With harmonic transition-state theory on rev-vdW-DF2, we obtain for the reaction SiH2I2* → SiHI2* + H* on Si-terminated CoSi2(111) precovered with 2.7 Me-amd per nm² (1.49 nm² cell, Me-amd: N,N'-dimethylacetamidinate) (remark: this method missed its lab check on clean surfaces' barriers; the layer rearranges into a lower form than its reference; the layer rearranges into a higher form than its reference, and a lower one may exist; the layer has a lower arrangement that the search missed; the barrier may be too low, as DFT didn't follow the whole path) a log10 of the reverse reaction rate per site in s⁻¹ at unit coverages and 300 °C of 3.1. Calculations on the reaction Rh(CH2CHCH2)(CO)2* + O* → Rh(CO)2* + CH2CHCH2O* on Rh(111) with harmonic transition-state theory on RPBE//rev-vdW-DF2 (remark: a ligand is bound by another atom than usual; the saddle is only one stage's, and another may be higher; DFT didn't follow the whole path) yield a log10 of the reverse reaction rate per site in s⁻¹ at unit coverages and 300 °C of 6.7. Calculations on the reaction NiCl2* + SiH3* → NiCl* + SiH3Cl* on Ni/Si-terminated NiSi(010) (axes b < a < c) with harmonic transition-state theory on rev-vdW-DF2 (remark: this method missed its lab check on barriers) yield a log10 of the reverse reaction rate per site in s⁻¹ at unit coverages and 300 °C of 9.0. Calculations on the reaction Ru(CH2CHCHCH2)(PhEt)* → Ru(cyclo[C(CHCH3)CHCHCHCHCH])(CH2CHCHCH2)* + H* on Ru(0001) (PhEt: ethylbenzene) with harmonic transition-state theory on rev-vdW-DF2 (remark: this method missed its lab check on barriers; an adsorbate's ring lies on the surface, and has nearly left its metal; the barrier may be far too high, as the path may not begin at the reactant's lowest pose) yield a log10 of the reverse reaction rate per site in s⁻¹ at unit coverages and 300 °C of -1.9. Calculations on the dissociation of adsorbed N₂O into adsorbed N₂ and O on Mo(110) with 1.7 preadsorbed ethylbenzene molecules per nm² (1.75 nm² cell, PhEt: ethylbenzene) with harmonic transition-state theory on rev-vdW-DF2 (remark: this method missed its lab check on clean surfaces' barriers; the layer rearranges into a higher form than its reference, and a lower one may exist; the search may have missed a lower arrangement of the layer; no saddle was found on the path) yield a log10 of the reverse reaction rate per site in s⁻¹ at unit coverages and 300 °C of -16.6 and a log10 of the reactive sticking coefficient at 300 °C, neglecting site blocking by the layer of 0.0. Calculations on the reaction SiH3CH3* → CH3* + SiH3* on Co/Si-terminated CoSi(100) precovered with 3.2 Me-amd per nm² (1.56 nm² cell, Me-amd: N,N'-dimethylacetamidinate) with harmonic transition-state theory on rev-vdW-DF2 (remark: this method missed its lab check on clean surfaces' barriers; the layer has a lower arrangement that the search missed) yield a log10 of the reverse reaction rate per site in s⁻¹ at unit coverages and 300 °C of 1.3 and a log10 of the reactive sticking coefficient at 300 °C, neglecting site blocking by the layer of -11.2.